Simulation summary

With DFT-PBEsol, we obtain for a neutral vacancy on the Au sublattice (V_Au) (site 4 of 5) in Pd-Au-In compound Pd3Au12In (P4/mmm) (32-atom cell, from the pure elements) (remark: doubtful) an E_form of 1.0 eV.
Calculations on a neutral In interstitial in Hf4InTe8 (R-3m) (26-atom cell, from the pure elements) with MS1 (remark: doubtful: it includes the strain energy of another functional's geometry) yield an E_form of 0.5 eV.
Calculations on a neutral vacancy on the I sublattice (V_I) in copper mercury iodide Cu2HgI4 (P-42m) (28-atom cell, from the pure elements) with hybrid DFT (HSE06) (remark: doubtful: it includes the strain energy of another functional's geometry) yield an E_form of 2.3 eV.
Calculations on a neutral H interstitial (H_i) in beryllium lanthanum oxide Be2La2O5 (C2/c) (36-atom cell, from the pure elements) with DFT-PBEsol yield an E_form of 1.8 eV.
With PET-MAD-S 1.6 (machine-learned potential), we obtain for neutral interstitial Cd (Cd_i) in cadmium mercury selenide Cd3HgSe4 (Pm) (under -1.2% of biaxial strain in the (100) plane ({0001} on the underlying hexagonal axes), 32-atom cell, from the pure elements) (remark: doubtful: a label or description may not fit the structure that was computed) an E_form of 0.7 eV.
Calculations on a neutral vacancy on the La sublattice (V_La) in strontium lanthanum silver selenide SrLaAgSe3 (C2/m) (36-atom cell, from the pure elements) with SevenNet-0 (machine-learned potential) yield an E_form of 6.3 eV.
Calculations on a neutral vacancy on the O sublattice (V_O) (next to 1 Co) in CoLaMnO7Sr2 (I4mm) (48-atom cell, from the pure elements) with DFT-PBEsol yield an E_form of 3.8 eV.
With PET-OMat-S (machine-learned potential), we obtain for a neutral Zn vacancy in Y2CuZnAs2O2 (P-4m2) (32-atom cell, from the pure elements) an E_form of 1.5 eV.
With r2SCAN+D3(BJ)-ATM, we obtain for a neutral vacancy on the Ti sublattice (v_Ti) (site 2 of 4) in C3N3Ti4V2 (P4mm) (48-atom cell, from the pure elements) an E_form of 6.5 eV.
Calculations on a neutral C vacancy (site 2 of 3) in TaNb4C5 (R-3m) (40-atom cell, from the pure elements) with hybrid DFT (HSE06) (remark: doubtful: it includes the strain energy of another functional's geometry) yield an E_form of 0.2 eV.
With DFT (r2SCAN), we obtain for a neutral B interstitial (B_i) in Co-Pd compound CoPd8 (I4/mmm) (27-atom cell, Pd-rich) an E_form of -0.7 eV.
Calculations on a neutral Ir-on-Zr antisite in Zr3IrGa5 (P31m) (27-atom cell, from the pure elements) with optPBE-vdW (remark: doubtful: it includes the strain energy of another functional's geometry) yield an E_form of 2.0 eV.